Simulation summary

## Ti2AgCu3Al2 (Pm), -4.5% biaxial strain in the (010) plane, other dimensions held
PET-OMat-S (machine-learned potential) results
energy relative to the unstrained structure: 57.92 meV per atom
mean in-plane normal stress in the tension-positive convention: -15.95 GPa

## BaMnPbBi (Imm2, no. 44), +1.2% strain applied along the [001] axis
PET-OMat-S (machine-learned potential) results
remark: doubtful: it relaxed to a cell whose proportions differ from the given one's by over 8%
energy relative to the unstrained structure: 0.141 meV per atom
applied uniaxial stress (σ > 0 for tension): 0.156 GPa

## ordered Cd0.8Hg0.2Se (P3m1, no. 156), +2.4% equibiaxial strain in (0001), other strain components zero
Stillinger-Weber (force field) results
energy relative to the unstrained structure: 12.32 meV per atom
mean in-plane normal stress in the tension-positive convention: 2.837 GPa

## SnSi7 (P-43m), +0.5% biaxial strain in the (001) plane
PET-OMAD-S (machine-learned potential) results
energy relative to the unstrained structure: 0.419 meV per atom
mean in-plane normal stress in the tension-positive convention: 0.598 GPa

## HfZrSe10, sheet, +0.5% biaxial strain in its plane
vdW-DF-cx results
energy relative to the unstrained structure: 0.504 meV per atom
average in-plane stress (tensile positive): 0.414 N/m

## wurtzite cadmium(II) selenide (P63mc, no. 186), (11-20) plane strained biaxially by -1.6%
PBE+D3(BJ) results
energy relative to the unstrained structure: 2.755 meV per atom
mean in-plane normal stress in the tension-positive convention: -0.927 GPa

## PbSnSTe (Pmm2, no. 25), (001) plane strained biaxially by -0.5%
DFT-r2SCAN results
energy relative to the unstrained structure: 0.428 meV per atom
mean in-plane normal stress in the tension-positive convention: -0.426 GPa

## Pb2MoWO8 (I-4), -3% uniaxial strain along [110], other dimensions held
PET-OMat-S (machine-learned potential) results
energy relative to the unstrained structure: 5.746 meV per atom
applied uniaxial stress (σ > 0 for tension): -4.130 GPa

## NiAuSn8 (C222, no. 21), (001) plane strained biaxially by +2%
DFT-PBE results
remark: doubtful
energy relative to the unstrained structure: 5.874 meV per atom

## Ca4PBiO (I4mm, no. 107), (100) plane strained biaxially by -0.5%
PET-MAD-S 1.6 (machine-learned potential) results
energy relative to the unstrained structure: 0.424 meV per atom
mean in-plane normal stress in the tension-positive convention: -0.558 GPa

## ordered ScGa0.5Al0.5 (Cmmm, no. 65), +2.4% equibiaxial strain in (100), other strain components zero
PET-OMAD-S (machine-learned potential) results
energy relative to the unstrained structure: 11.30 meV per atom
mean in-plane normal stress in the tension-positive convention: 3.868 GPa

## IrCoSi2 (P21), +1.2% uniaxial strain along [001]
PET-OMAD-S (machine-learned potential) results
energy relative to the unstrained structure: 0.730 meV per atom
applied uniaxial stress (σ > 0 for tension): 1.639 GPa

## TaMo3As4 (P-6m2, no. 187), under uniaxial strain of +2% in the [0001] direction, other dimensions fixed
PET-MAD-S 1.6 (machine-learned potential) results
energy relative to the unstrained structure: 8.235 meV per atom
applied uniaxial stress (σ > 0 for tension): 7.971 GPa

## CPb3 (P-4m2), +2% biaxial strain in the (001) plane
DFT-PBE results
remark: doubtful
energy relative to the unstrained structure: 4.218 meV per atom

## TiSn2S3Se3 (P3m1, no. 156), (0001) plane strained biaxially by +0.8%
PET-OMat-S+D3(BJ) (machine-learned potential) results
energy relative to the unstrained structure: 1.252 meV per atom
mean in-plane normal stress in the tension-positive convention: 1.131 GPa

## ordered Sn0.5Ge0.5Se, 2D form, uniaxially strained in-plane by +3.2%, normal to a shortest lattice vector
CHGNet 0.3.0 (machine-learned potential) results
energy relative to the unstrained structure: 0.946 meV per atom
σ2D (uniaxial, tensile positive): 0.212 N/m

## ordered In0.5Al0.5P0.5Sb0.5 (P3m1, no. 156), (11-20) plane strained biaxially by -2%
PET-MAD-S 1.6 (machine-learned potential) results
energy relative to the unstrained structure: 7.197 meV per atom
mean in-plane normal stress in the tension-positive convention: -2.147 GPa

## ordered PbS0.5Se0.5, 2D form, uniaxially strained in-plane by -1%, normal to a shortest lattice vector
DFT-PBEsol results
remark: doubtful
energy relative to the unstrained structure: 0.548 meV per atom
σ2D (uniaxial, tensile positive): -0.383 N/m

## ordered Ta0.5Nb0.5Ru3 (P4/mmm, no. 123), (100) plane strained biaxially by +0.75%
PET-OMat-S (machine-learned potential) results
energy relative to the unstrained structure: 1.562 meV per atom
mean in-plane normal stress in the tension-positive convention: 2.227 GPa

## Ta3SnS6 (P63/mcm, no. 193), (11-20) plane strained biaxially by -0.8%
DFT-PBEsol results
energy relative to the unstrained structure: 1.386 meV per atom
mean in-plane normal stress in the tension-positive convention: -1.260 GPa

## In3P2As (Imm2, no. 44), +3% strain applied along the [100] axis
PET-OMat-S (machine-learned potential) results
energy relative to the unstrained structure: 5.662 meV per atom
applied uniaxial stress (σ > 0 for tension): 2.206 GPa

## RuCoNi2Si8 (P2/m, no. 10), (001) plane strained biaxially by +1.2%
PET-OMat-S (machine-learned potential) results
energy relative to the unstrained structure: 2.727 meV per atom
mean in-plane normal stress in the tension-positive convention: 2.655 GPa

## ordered Ge0.25Si0.75O2 (C2, no. 5), (100) plane strained biaxially by -1.6%
DFT-PBEsol results
energy relative to the unstrained structure: 1.528 meV per atom
mean in-plane normal stress in the tension-positive convention: -0.663 GPa

## InGaN2 (Cm), -1.5% biaxial strain in the (010) plane
GFN1-xTB (tight binding) results
energy relative to the unstrained structure: 3.427 meV per atom
mean in-plane normal stress in the tension-positive convention: -2.470 GPa

## GaSc4Al2N7 (I4mm, no. 107), (110) plane strained biaxially by +2.25%
PET-MAD-S 1.6+D3(BJ) (machine-learned potential) results
energy relative to the unstrained structure: 13.71 meV per atom
mean in-plane normal stress in the tension-positive convention: 9.082 GPa

## Mo3AlC2 (P63/mmc), -2.4% biaxial strain in the (0001) plane
DFT-r2SCAN results
remark: doubtful
energy relative to the unstrained structure: 16.55 meV per atom

## Al2O3 (R3m), +0.8% uniaxial strain along [0001]
PBE+D3 results
remark: doubtful
energy relative to the unstrained structure: 0.663 meV per atom
applied uniaxial stress (σ > 0 for tension): 2.875 GPa

## Au2Ag7Sn3 (Amm2, no. 38), strained +1.2% in shear between [010] and [100]
DFT-r2SCAN results
energy relative to the unstrained structure: 0.004 meV per atom
shearing stress (τ): -0.046 GPa

## potassium yttrium tetrafluoride (KYF4) (R-3m, no. 166), strained +1.5% in shear between [0001] and [1-100]
SevenNet-0 (machine-learned potential) results
energy relative to the unstrained structure: 0.288 meV per atom
shearing stress (τ): 0.371 GPa

## ordered Cd0.5Mg0.5CS3 (R-3, no. 148), (0001) plane strained biaxially by -0.5%
PET-MAD-S 1.6 (machine-learned potential) results
energy relative to the unstrained structure: 0.342 meV per atom
mean in-plane normal stress in the tension-positive convention: -0.565 GPa

## Li8HfO6 (R-3, no. 148), (11-20) plane strained biaxially by +2.4%
DFT-PBEsol results
energy relative to the unstrained structure: 5.936 meV per atom
mean in-plane normal stress in the tension-positive convention: 4.524 GPa

## In5PAs4 (I-4m2), +1.5% uniaxial strain along [110]
PET-OMat-S (machine-learned potential) results
energy relative to the unstrained structure: 1.097 meV per atom
applied uniaxial stress (σ > 0 for tension): 0.781 GPa